Computed values

According to GGA-PBEsol, chalcopyrite CuBS₂ (+3% uniaxial strain along [001]) has a minimum optical phonon frequency ω_min at the Γ point (imaginary modes negative) of 104.7 cm^-1, an average lattice thermal conductivity at room temperature of 13.53 W/(m·K), a basal-plane (⊥ c) lattice thermal conductivity at room temperature of 12.99 W/(m·K), a κ_L along the c axis at room temperature of 14.61 W/(m·K) and an average lattice thermal conductivity of the isotopically pure crystal at room temperature of 13.72 W/(m·K).
At the r²SCAN level, Mg₃Te₂S in Cc (-1.5% biaxial strain in the (001) plane) shows an a-axis lattice constant of 7.462 angstrom, a unit-cell edge length b of 12.96 angstrom, a unit-cell edge length c of 7.606 angstrom, a mass density of 3.433 g/cm3, an average nearest-neighbor distance ⟨d_NN⟩ of 2.559 angstrom and a distance from magnesium to the closest atom in its first coordination shell of 2.456 angstrom.
At the HSE level, HgMn3STe3 in C2 shows a computed energy gap of 1.25 eV.
According to GGA-PBEsol, Al₈N₅P₃ in P3m1 (on the lattice of Ga8N5P3) has a N(E) within ~0.4 eV of E_F of 0.061 states/eV per atom.
At the HSE12 level, Fe₃GaZn₂ in P6/mmm (remark: not the ground state) shows a magnetic moment per atom of 0.00 μB/atom.
At the HSE level, InMnVBr₆ in P312 shows a N(E) within ~0.2 eV of E_F of 0.041 states/eV per atom, a degree of spin polarisation around E_F of -51.27 % and a maximum local spin moment of 4.626 Bohr magnetons.
According to N12-SX, LaCoAl₅ in P4/mmm (at 1.5 GPa) has a N(E) within ~0.2 eV of E_F of 0.209 states/eV per atom.
At the GGA-PBEsol level, Y2PdGe in Amm2 shows a B_0 of 88 GPa.
According to MGGAC, RbBrF₂ in P6₃/mmc has a directionally averaged hole effective mass (harmonic mean) of 3.276 m_0.
At the GGA-PBEsol level, V₂Rh₂ZnIn in P4mm (remark: doubtful) shows a N(E) within ~0.4 eV of E_F of 0.849 states/eV per atom.
According to TASK, HgZrF₆ in R3̄ has an electron effective mass of 0.86 m_0.
At the r²SCAN level, LaAuPdIn in R3m shows a mass density of 9.975 g/cm3, an average nearest-neighbor distance ⟨d_NN⟩ of 2.851 angstrom, an a-axis lattice constant of 4.751 angstrom, a unit-cell edge length c of 14.23 angstrom and an average of the 10 shortest interatomic distances from the Au site of 3.063 angstrom.
According to HSE06+D3, CBrN in Pmmn has a volume per atom of 24.0 Å3/atom.
At the MACE-MPA-0 (machine-learned potential) level, Pd5SiAs in P4/mmm (remark: without LO-TO splitting) shows a highest phonon wavenumber at q = 0 (without LO–TO splitting) of 250 cm^-1.
According to CAM-B3LYP, Mg2LaTaO6 in R-3 has an elastic stiffness c33 of 291.0 GPa, an elastic stiffness c44 of 76.48 GPa, a Poisson's ratio (Hill) of 0.278, a speed of sound (longitudinal, polycrystalline) of 6.816 km s⁻¹, a transverse sound velocity v_t of the polycrystalline aggregate of 3.777 km s⁻¹ and a Debye temperature (elastic) of 534.9 K.
According to HSE, AgI₃ in R3̄m has a computed smallest valence-to-conduction band gap at the same k-point of 1.114 eV.
According to SevenNet-l3i5+D3(BJ) (machine-learned potential), Ca₂Al₂Se₅ in P3̄m1 has a minimum optical phonon frequency ω_min at the Γ point (imaginary modes negative) of 40.98 cm^-1.
At the r²SCAN level, CuNbO3 in C2/m (+1% biaxial strain in the (001) plane) (remark: without LO-TO splitting) shows a highest phonon wavenumber at q = 0 (without LO–TO splitting) of 886 cm^-1.
According to revTPSS, K₂HSI in P2₁/m (remark: doubtful: it includes the strain energy of another functional's geometry) has a formation energy per atom of -1.11 eV/atom.
According to BLYP, Li₂ZnGeTe₄ in I4̄ has a formation energy per atom of -0.62 eV/atom.
Experimentally, GaSb (F-43m) has a formation enthalpy of -41.8 kJ/mol, or -0.217 eV/atom (298 K). According to r²SCAN, gallium antimonide in R3̄m has a formation energy per atom of -0.15 eV/atom.
At the MACE-MPA-0+D3(BJ) (machine-learned potential) level, cubic double perovskite strontium aluminum niobate shows a volume per atom of 12.0 Å3/atom.
At the GGA-PBEsol level, NbMoNi4Si6 in Pm (remark: doubtful: it relaxed to a cell whose proportions differ from the given one's by over 8%) shows a volume per atom of 13.7 Å3/atom.
At the GGA-PBEsol level, CaMn₂P₂ in P3̄m1 (-1.5% uniaxial strain along [0001]) shows a minimum optical phonon frequency ω_min at the Γ point (imaginary modes negative) of 157.4 cm^-1.
At the PET-OMat-S (machine-learned potential) level, PtPd₂ in Cmcm (-1.5% uniaxial strain along [001]) (remark: without LO-TO splitting) shows a highest phonon wavenumber at q = 0 (without LO–TO splitting) of 208 cm^-1.
At the r²SCAN level, LaScP in I4/mmm shows an elastic stiffness c33 of 128.8 GPa, an elastic stiffness c44 of 27.49 GPa, a Poisson's ratio (Hill) of 0.298, a speed of sound (longitudinal, polycrystalline) of 4.923 km s⁻¹, a transverse sound velocity v_t of the polycrystalline aggregate of 2.641 km s⁻¹ and a Debye temperature (elastic) of 305.7 K.
At the r²SCAN level, TcPd₂PtO₆ in Cmmm shows a mass density of 8.913 g/cm3, an average nearest-neighbor distance ⟨d_NN⟩ of 2.016 angstrom, an a-axis lattice constant of 6.849 angstrom, a unit-cell edge length b of 10.08 angstrom, a unit-cell edge length c of 3.249 angstrom and an average of the 4 shortest interatomic distances from the Tc site of 2.042 angstrom.
According to HSE, Ni₃In₂Ge in P6/mmm (-1.6% biaxial strain in the (11-20) plane) has a volume per atom of 15.8 Å3/atom.
At the r²SCAN level, magnesium metavanadate in C2/m (+1.6% biaxial strain in the (001) plane) (remark: doubtful: this method may have relaxed the cell to another structure than the given one) shows an E_strained − E_unstrained of 0.938 meV per atom and a mean biaxial stress (tension positive) of 0.783 GPa.
At the r²SCAN+rVV10 level, ordered Zn₂Sn₀.₅Ge₀.₅O₄ in F4̄3m shows a volume per atom of 10.8 Å3/atom.
At the r²SCAN level, CsRb₂TlCl₄ in I4/mmm shows an electron effective mass of 0.76 m_0.
At the HSE level, NaAg₃ZrSe₄ in P4̄3m (remark: without LO-TO splitting) shows a highest phonon wavenumber at q = 0 (without LO–TO splitting) of 272 cm^-1.